Simulation summary

Within r2SCAN, the $\mathrm{P_{i}}$ defect in Ti$_{8}$GeSi$_{7}$ (space group P$\bar{1}$) is found to have a single-atom phosphorus binding energy in the host of -2.74 eV, a ΔV on adding one P atom of 16.6 Å^3 and a M$_{tot}$(host cell + one P atom) − M$_{tot}$(host cell) of 0.00 μ_B. Within r2SCAN, the $\mathrm{P_{i}}$ defect in Nb$_{3}$SiC (space group Cmcm) (remark: with one C atom pushed out of its site, with the framework broken) is found to have a single-atom phosphorus binding energy in the host of -2.81 eV. P in an interstitial position in Sm2TmSi2 (space group P4/mbm) was studied in r2SCAN (remark: 4f moments left out), where its single-atom phosphorus binding energy in the host equals 2.02 eV, its ΔV on adding one P atom equals 18.3 Å^3 and its M$_{tot}$(host cell + one P atom) − M$_{tot}$(host cell) equals -0.31 μ_B. The $\mathrm{P_{i}}$ defect in Zn$_{3}$N$_{2}$ (space group Ia$\bar{3}$) was studied in r2SCAN (remark: with one N atom pushed out of its site, may include the filling of a band), where its single-atom phosphorus binding energy in the host equals -2.54 eV. Within r2SCAN+rVV10, the $\mathrm{P_{i}}$ defect in Sc$_{3}$In$_{2}$Te$_{6}$ (space group C2/m) is found to have a single-atom phosphorus binding energy in the host of -1.05 eV, a ΔV on adding one P atom of 28.6 Å^3 and a M$_{tot}$(host cell + one P atom) − M$_{tot}$(host cell) of 0.00 μ_B. Within r2SCAN, the $\mathrm{P_{i}}$ defect in Zr$_{4}$N (space group Cmce) is found to have a single-atom phosphorus binding energy in the host of 2.21 eV, a ΔV on adding one P atom of 17.4 Å^3 and a M$_{tot}$(host cell + one P atom) − M$_{tot}$(host cell) of 0.00 μ_B. Within LDA, the $\mathrm{P_{i}}$ defect in Pt$_{9}$Zn$_{2}$Sb (space group P4/mmm) is found to have a single-atom phosphorus binding energy in the host of -0.58 eV, a ΔV on adding one P atom of 24.2 Å^3 and a M$_{tot}$(host cell + one P atom) − M$_{tot}$(host cell) of 0.00 μ_B. The $\mathrm{P_{i}}$ defect in Zr$_{3}$PbO (space group Cmcm) was studied in r2SCAN (remark: with one O atom pushed out of its site, with the framework broken), where its single-atom phosphorus binding energy in the host equals 2.39 eV.